Q: What does PBEsol give for monoclinic Rb2BiSbO4 [C2, no. 5] (-1.5% uniaxial strain along [100])?
A: The static dielectric constant ε_0 is 11.1.